DFT results

With r2SCAN, we obtain for an O atom (bonded to 3 In and 1 Zn; 3.76 Å from the defect) at an O vacancy holding one H (charge -1; as H on metal; the missing O was bonded to 1 In, 1 Ga and 1 Zn; nearest metals Ga at 1.8 Å, Zn at 2.1 Å, In at 2.3 Å, Zn at 2.9 Å and Zn at 3.2 Å) in amorphous InGaZnO4 of low density (5.24 g/cm³) (remark: not checked against measurements; a learned potential made the glass; it may ionize in a larger cell; metals trap two of the electrons, and in HSE06 such forms are almost never as stable as charge +1; without the cell's charged background, about 0.2 eV higher per unit of positive charge; with the core hole its sign may differ) an O 1s binding energy shift in the initial-state approximation, relative to the O mean in the pristine film of -0.06 eV and a ΔEB(O 1s, initial state) with respect to the same site in the defect-free cell of 0.14 eV.
Calculations on an O atom (bonded to 2 In and 2 Zn; 2.76 Å from the defect) at interstitial H (charge -1; as a hydroxyl; nearest metals In at 2.6 Å, Zn at 2.6 Å, In at 2.6 Å, In at 2.6 Å and Zn at 2.7 Å) in amorphous mixed oxide of indium, gallium and zinc in the atomic proportions 2:1:1 with r2SCAN (remark: not checked against measurements; a learned potential made the glass; it may ionize in a larger cell; metals trap two of the electrons, and in HSE06 such forms are almost never as stable as charge +1; without the cell's charged background, about 0.2 eV higher per unit of positive charge; with the core hole its sign may differ) yield an O 1s binding energy shift in the initial-state approximation, relative to the O mean in the pristine film of 0.55 eV and a ΔEB(O 1s, initial state) with respect to the same site in the defect-free cell of -0.12 eV.